Simulation summary

[transition-state theory on rev-vdW-DF2//r2SCAN+rVV10] SiOCH, modeled as methylated amorphous SiO₂ with 2.8 Si-CH₃ and 1.4 OH per nm², H2 adsorbed on a full inhibitor layer of HCOOH (bound by HCOOH + OH* → CHO2* + H2O; 1.4 per nm²), 1.45 nm² periodic slab model (remark: r2SCAN+rVV10 missed its lab check on layers' densities and losses; one patch of a glass that a learned potential made; the slab may have a lower form): Arrhenius activation energy of molecular desorption (250 °C) = 0.00 eV, log10 of the rate constant of molecular desorption in s⁻¹ (150 °C) = 12.0, log10 of the rate constant of molecular desorption in s⁻¹ (250 °C) = 12.1, log10 of the rate constant of molecular desorption in s⁻¹ (350 °C) = 12.1, log10 of the rate constant of molecular desorption in s⁻¹ (450 °C) = 12.0
[RPBE] atomic N adsorbed on clean Ti(0001), adsorbate density 0.84 nm^-2 (remark: the slab's magnetism is unchecked): shortest bond from adsorbate N to surface Ti = 1.91 Å
[PBEsol] YZn12 (I4/mmm), r2SCAN structure: product ρλ of resistivity and mean free path (constant mean free path, along a) = 19.7 ×10⁻¹⁶ Ω m², product ρλ of resistivity and mean free path (constant mean free path, along c) = 11.3 ×10⁻¹⁶ Ω m², product ρλ of resistivity and mean free path (constant mean free path, from the conductivity's mean over directions) = 15.8 ×10⁻¹⁶ Ω m²
[rev-vdW-DF2] Rh(CH3C(O)CHC(CH2)O)(acac)2 adsorbed on Rh(211), acac: acetylacetonate: shortest bond from adsorbate Rh to surface Rh = 2.72 Å, shortest bond from adsorbate C to surface Rh = 2.12 Å, shortest bond from adsorbate O to surface Rh = 2.04 Å, longest C-C bond length within the adsorbate = 1.51 Å, longest Rh-O bond length within the adsorbate = 2.10 Å, longest C-O bond length within the adsorbate = 1.32 Å
[r²SCAN] amorphous gallium zinc oxide with an atomic Ga:Zn ratio of 2:1, Zn atom (neighbours O at 1.92, 1.95 and 2.03 Å; nearest metal Zn at 2.98 Å; 1.91 Å from the defect) at an O vacancy (charge +1; the missing O was bonded to 2 Ga and 1 Zn; nearest metals Zn at 1.9 Å, Ga at 1.9 Å, Ga at 2.5 Å, Ga at 3.1 Å and Ga at 3.2 Å) (remark: a learned potential made the glass; this form is never the stable one in HSE06): net s spin on the atom (in its PAW sphere) = 0.028 electrons, net p spin on the atom (in its PAW sphere) = 0.031 electrons, net d spin on the atom (in its PAW sphere) = 0.010 electrons
[PBE0-D3(BJ)] gas-phase reaction Cr(CO)5(PF3) → Cr(CO)4(PF3) + CO (remark: this method missed its lab check): bond dissociation enthalpy at 298 K = 190.7 kJ/mol, reaction entropy at 298 K and 1 bar = 153 J/(mol K)
[r²SCAN] non-crystalline InGaZnO₄, Zn atom (bonded to 5 O; 3.68 Å from the defect) at an O vacancy holding one H (charge +1; as H on metal; the missing O was bonded to 3 In and 1 Zn; nearest metals In at 2.1 Å, In at 2.3 Å, In at 2.4 Å, Zn at 2.4 Å and Zn at 3.0 Å) (remark: not checked against measurements; a learned potential made the glass; without the cell's charged background, about 0.2 eV higher per unit of positive charge; with the core hole its sign may differ): initial-state Zn 1s binding-energy shift (relative to its element's mean in the defect-free film) = 0.38 eV, initial-state Zn 1s binding-energy shift (relative to the same atom without the defect) = 0.22 eV
[r2SCAN+rVV10//rev-vdW-DF2] surface reaction *HF → *F + *H on the Mo(110) surface already carrying 10.7 fluorine atoms per nm², periodic surface cell of 1.12 square nanometres (remark: the same calculation in rev-vdW-DF2 missed its lab check on clean surfaces' barriers; the layer has a lower arrangement that the search missed; the layer rearranges into a higher form than its reference, and a lower one may exist): energy of the transition state less that on the clean surface, both relative to the gas = 0.13 eV
[r²SCAN] monoclinic ZrO2 (P21/c), C on O's site next to interstitial H, charge +3, at a 3-fold site of O, C1 symmetry, atom: the defect's H, with 1 C and 1 Zr as neighbours: on-site force constant (stiffest axis, with all other atoms held) = 33.3 eV/Å², on-site force constant (middle axis, with all other atoms held) = 7.12 eV/Å², on-site force constant (softest axis, with all other atoms held) = 3.99 eV/Å², harmonic zero-point energy with H less that with D = 95 meV
[r2SCAN-D4//ωB97X-D3(BJ)] gaseous InCl(NMe2)2, name: chlorobis(dimethylamido)indium (remark: not checked against measurements): vertical ionization energy = 7.25 eV, adiabatic ionization energy = 7.24 eV, adiabatic electron affinity = 1.46 eV, anion vertical detachment energy = 2.21 eV
[transition-state theory on r2SCAN-D4//PBE0-D3(BJ)] gas-phase reaction GeMe3(vinyl) → GeHMe3 + C2H2 (remark: not checked against measurements): log10 of the high-pressure rate constant in s⁻¹ (200 °C) = -23.7, log10 of the high-pressure rate constant in s⁻¹ (300 °C) = -17.2, log10 of the high-pressure rate constant in s⁻¹ (400 °C) = -12.6
[transition-state theory on r2SCAN+rVV10] clean TiN(100), reaction Ru(tmm)(CO)3 → Ru(tmm)(CO)2* + CO* (Ru(tmm)(CO)3 = tricarbonyl(trimethylenemethane)ruthenium) at a full inhibitor layer of N,N-dimethylaniline (bound by PhNMe2 → C8H10N* + ½ H2; 2.2 per nm²), less one molecule per cell,, lateral cell area 1.78 nm², under 10 Pa of gas (remark: not checked against measurements; its electronic state is in doubt; the product can fall back, so it assumes a further step that takes 1 s; with estimated vibrations): log10 of the net rate per site in s⁻¹, ignoring competing reactions (150 °C) = -1.0, log10 of the net rate per site in s⁻¹, ignoring competing reactions (250 °C) = -3.4, log10 of the net rate per site in s⁻¹, ignoring competing reactions (350 °C) = -5.0
[PBEsol on HSE06 geometries] cubic Y2O3 (Ia-3), vacancy of O next to a vacancy of O, charge -1, spin 1/2, about C2 symmetry, nucleus: Y with 6 O at 2.24 to 2.38 Å, 3.95 Å from the atom with the most spin, mean of 2 alike (remark: hardly checked against measurements for such a metal; the orbital term is left out, and may be large; the isotropic part lacks core polarization): isotropic ⁸⁹Y hyperfine coupling a = -3.16 MHz, axial ⁸⁹Y hyperfine coupling b (A∥ = a + 2b) = -1.10 MHz
[RPBE-D3//r2SCAN+rVV10] ZnEt2 adsorbed on fluorinated monoclinic HfO2(-111), with 18.3 F per nm², molecular adsorption, coverage 0.76 nm⁻² (remark: not checked against measurements; the surface is metastable, as it has a lower form; a bond of the surface opens): adsorption energy (negative if bound) = -0.47 eV
[r²SCAN] Si DB with Si_2O backbonding near the SiO₂/Si(001) interface, 1.2 Å into the Si from interface 1, total charge 0, reaction: Si-H + H′2 → Si-H′ + HH′ (remark: one path at one site in one model; only H's modes are counted; the same calculation in HSE06 missed its lab check): zero-point correction to the forward barrier (with hydrogen) = 0.028 eV, zero-point correction to the forward barrier (with deuterium) = 0.020 eV, zero-point correction to the reverse barrier (with hydrogen) = -0.060 eV, zero-point correction to the reverse barrier (with deuterium) = -0.042 eV, zero-point correction to the reaction energy (with hydrogen) = 0.088 eV, zero-point correction to the reaction energy (with deuterium) = 0.062 eV
[r2SCAN with semicore states] amorphous indium gallium oxide with an atomic In:Ga ratio of 1:2, Ga atom (bonded to 5 O at 1.85 to 2.02 Å), no defects, quench #1 (remark: such values missed their lab check; a learned potential made the glass; the sign means little, as η is near 1): quadrupole coupling C_Q of ⁷¹Ga = 11.5 MHz